Computed values

crystal; symmetry; case; functional; remark; result
the aqueous reaction HF + GeF(GeH3)3 → GeF2(GeH3)2 + GeH4; -; undissociated molecules at 1 mol/L in pure water, no explicit solvent; r²SCAN-D4/SMD//B3LYP-D4; "checked against only a few measurements; the continuum hydrates HF too weakly"; Gibbs free energy of reaction at 25 °C -41.5 kJ mol⁻¹
BN; F-43m; H on N's site, charge +1, 1 unpaired electron, no free-carrier scattering, 1e20 defects/cm³; HSE06 (partly with r²SCAN force constants) + T-matrix and Boltzmann transport; "the same calculation in r2SCAN missed its lab check on dopants that give free carriers; the defect's scattering is probably a little low; leaves out scattering by the defect's spin or reorientation; from a small supercell, whose images affect the defect strongly"; "suppression of the phonon thermal conductivity at room temperature 68 %; 300 K thermal resistivity rise due to defects 2.3 m K/kW"
gas-phase dissociation RuCp(SiH3)(CO)2⁺ → RuCp(SiH3)(CO) + CO⁺; -; -; ωB97M-V//ωB97X-D3(BJ); not checked against measurements; ΔE of dissociation at 0 K 8.24 eV
hydroxylated monoclinic ZrO2(-111), with 4.5 bridging OH per nm²; -; reaction O-H* + Hf(NMe2)4 → O-Hf(NMe2)3* + HNMe2 (first ligand exchange), 1.33 nm² cell; RPBE//r²SCAN+rVV10; not checked against measurements; "adsorption energy before reaction, E(adsorbed) − E(separated) 0.82 eV; energy of the separated products relative to the separated reactants -0.33 eV; reaction energy at the most stable site found, from separated reactants to separated products -0.85 eV; reaction energy ΔE, separated reactants → adsorbed products (before desorption) 0.37 eV; E_des (product) -0.70 eV"
Al3Sc (scandium trialuminide); Pm-3m; Nb replacing Al; PBEsol + defect scattering theory; not checked against measurements; specific residual resistivity (dilute limit) 27.0 μΩ cm per at.%
Σ65 (740)[001] symmetric tilt grain boundary in fcc Al; -; -; PBEsol + Landauer transport; the same calculation in r2SCAN missed its lab check; "specific resistance (resistance × area) 0.363 fΩ m²; mean reflection coefficient for electrons 35.0 %; ballistic Landauer conductance per unit area 0.9650 ×10¹⁵ S/m²"
wurtzite GaN; P63mc; Ga on N's site, net spin 1 μB at charge +3 and 2 μB at charge +2, in a metastable form at charge +2; r²SCAN; "one charge is never the lowest (negative U); a lower electronic state was found; one vibration describes it poorly; such values missed their lab check"; "HR factor, q = +3, starting at the q = +2 geometry 24; accepting-mode phonon energy ħΩ for charge state +3, along the +3/+2 configuration coordinate 20 meV; HR factor, q = +2, starting at the q = +3 geometry 67; accepting-mode phonon energy ħΩ for charge state +2, along the +3/+2 configuration coordinate 20 meV; full width at half maximum of the emission band at 0 K for electron capture at charge +3 0.34 eV"
gaseous WI2⁻; -; sextet, anion of: tungsten diiodide; ωB97X-D3(BJ); -; "harm. freq. (mode 1/4, ascending) 33 cm^-1; harm. freq. (mode 2/4, ascending) 33 cm^-1; harm. freq. (mode 3/4, ascending) 145 cm^-1; harm. freq. (mode 4/4, ascending) 202 cm^-1"
clean Si(001)-2×1; -; reaction PH2C(CH3)3(g) → PHC(CH3)3* + H* (dissociative adsorption) at the two atoms of one dimer (bare Si and bare Si), 2.36 nm² cell; transition-state theory on RPBE//r²SCAN+rVV10; r2SCAN+rVV10 missed its lab check on barriers; "lg(k/s⁻¹), adsorbed state → TS, at 400 °C 9.3; lg(k/s⁻¹), adsorbed state → TS, at 600 °C 10.2; lg(k/s⁻¹), adsorbed state → TS, at 800 °C 10.7; lg(k/s⁻¹), adsorbed state → TS, at 1000 °C 11.1"
a-InGaZnO4 (cooling rate 270 K/ps); -; "O atom (bonded to 2 Ga and 1 Zn; 3.04 Å from the defect) at an O vacancy holding one H (charge -1; as H on metal; the missing O was bonded to 2 In and 2 Ga; nearest metals Ga at 1.8 Å, Ga at 2.3 Å, In at 2.5 Å, Zn at 3.4 Å and In at 3.5 Å)"; LAK on r²SCAN geometries; "such values missed their lab check; a learned potential made the glass; the structure isn't a minimum in HSE06; it may ionize in a larger cell; metals trap two of the electrons, and in HSE06 such forms are almost never as stable as charge +1; includes a lasting rearrangement of the glass"; NQCC C_Q for ¹⁷O 4.80 MHz
Si-terminated NiSi2(111) with an adlayer of F atoms; -; slab cell with a surface area of 1.15 nm²; r²SCAN+rVV10//rev-vdW-DF2; "not checked against measurements; the surface itself rearranges; at best metastable in rev-vdW-DF2; may be far too high, as forms that rebuild the surface were set aside"; average formation energy per adsorbate at a coverage of 15.6 nm⁻², relative to gas-phase F2 -4.05 eV
gaseous ReBr5; -; name: rhenium pentabromide; ωB97M-V//ωB97X-D3(BJ); -; "Re 5d contribution to the orbital occupied by the extra electron at the optimized anion geometry 55 %; Br 4p contribution to the orbital occupied by the extra electron at the optimized anion geometry 44 %; r.m.s. radius of the attached electron's orbital in the geometry-optimised anion 2.0 Å"
the reaction acac* + CH3OH* → Hacac* + CH3O* on Ru(10-11); -; Hacac: acetylacetone (enol), acac: acetylacetonate; optB88-vdW//rev-vdW-DF2; not checked against measurements; reaction energy for separately adsorbed reactants and products -0.11 eV
N at a subsurface interstitial site of the Al/Ni-terminated NiAl(110) surface; -; most stable subsurface site at depths of 2.15 to 4.3 Å, 1.4 N per nm²; rev-vdW-DF2; -; "largest host-lattice atomic displacement u_max 0.43 Å; lattice distortion energy of the host 0.90 eV"
Ca and Ti co-doped wurtzite AlN (16.7% and 16.7% of cation sites, respectively); -; (0001) film, equibiaxial strain +2%, one SQS realization, cell contents Al32Ca8Ti8N48; HSE06 on r²SCAN+rVV10 geometries; this method missed its lab check; calculated bandgap (counting any defect levels) 2.50 eV
amorphous Al2O3 with 7.2 OH per nm²; -; O atom (bonded to H and C, and to Al of the surface) of intact adsorbed tBuOH, coverage 0.90 per nm²; PBEsol ΔSCF on r²SCAN+rVV10 geometries; "not checked against measurements; one small patch, and a learned potential made the glass; the surface is metastable, as it has a lower form"; core-level O 1s binding-energy shift (relative to O bonded to H and C in gaseous tBuOH) 0.90 eV
amorphous In-Zn-O with In:Zn = 1:3; -; "O atom (of a hydroxyl; neighbours Zn at 1.98 Å (which has 4 O), Zn at 2.09 Å (4 O), Zn at 2.13 Å (5 O); H at 1.026 Å; 1.03 Å from the defect) at interstitial H (charge +1; as a hydroxyl; nearest metals Zn at 2.3 Å, Zn at 2.3 Å, Zn at 2.5 Å, Zn at 2.5 Å and In at 2.6 Å)"; LAK ΔSCF on r²SCAN geometries; "a learned potential made the glass; without the cell's charged background, about 0.2 eV higher per unit of positive charge"; O 1s BE shift vs. mean O BE of the defect-free film 1.12 eV
bare Mo(110) substrate; -; ordered monolayer of the alkyne C14H26 (R-C≡CH → RCC* + ½ H2, R = dodecyl), surface density 4.09 molecules per nm², 2 in each cell; optB88-vdW on rev-vdW-DF2 geometries; not checked against measurements; per-molecule reaction energy ΔE_r (from the uncoated surface and gaseous reactant, ΔE_r < 0 favorable) -4.52 eV
CHCHCO* → C2H2* + CO* on Rh(211); -; -; RPBE//rev-vdW-DF2; -; reaction barrier measured from the adsorbed reactant 0.49 eV
the first transition state in the aqueous cleavage of the Si-N bond of Si(NHSiH3)3-NH2 (a cluster model of silicon nitride) by H2PO4⁻; -; "3 further explicit waters, etchant at 1 mol/L, associative path; at this point: Si-O forms"; B3LYP-D4/C-PCM; -; "Si–N distance to the leaving group 1.856 Å; magnitude of the unstable-mode frequency 76 cm^-1; forming Si–O bond distance 2.286 Å; entering group–reaction centre–leaving group angle 78 deg"
TaF + O⁺ + 2e⁻ channel in the electron ionization of gas-phase TaOF; -; -; B2GP-PLYP-D3(BJ)//ωB97X-D3(BJ); "not checked against measurements; spin-contaminated"; thermodynamic threshold (T = 0 K) 21.66 eV
low-cristobalite SiO2(101) carrying 4.9 single silanol (≡Si–OH) sites per nm²; -; etch step (*O)3Si(CH3) + H2O(g) → (*O)3Si(OH) + CH4(g) (H2O replacing CH3), A_cell = 1.63 nm²; r²SCAN+rVV10; -; "Si-O distance at the transition state (a bond that the reaction forms) 1.84 Å; C-H distance at the transition state (a bond that the reaction forms) 1.44 Å; scissile O–H bond length in the transition structure 1.15 Å; scissile Si–C bond length in the transition structure 2.16 Å; lower bound on the imaginary frequency of the transition state 1200 cm^-1"
fluorinated (10-10) facet of wurtzite-phase ZnO carrying 11.9 F per square nanometre; -; reaction Zn* + 2 F* + 2 SiBr4(g) → Zn vacancy + ZnBr2(g) + 2 SiFBr3(g) at a top Zn atom (originally bonded to 4 F and 1 O), 1.34 nm² slab cell; rev-vdW-DF2//r²SCAN+rVV10; "r2SCAN+rVV10 missed its lab check on which materials etch; the surface is metastable, as it has a lower form"; overall ΔE per removed atom -0.28 eV
amorphous In-Ga-Zn oxide (In:Ga:Zn = 1:3:2); -; O atom (bonded to 3 Ga at 1.84 to 1.94 Å), defect-free, quenched sample 3; r²SCAN; "such values missed their lab check; a learned potential made the glass"; "NQCC C_Q for ¹⁷O 4.37 MHz; quadrupolar asymmetry 0.64"